DFT results

At the DFT-HSE06 level, TiSiC₂ (space group P6₃mc) shows a theoretical band gap of 1.7 eV.

According to DFT-PBEsol, CoMn₂O₄ (space group Fd3̄m) (remark: not the ground state) has a theoretical band gap of 0.0 eV.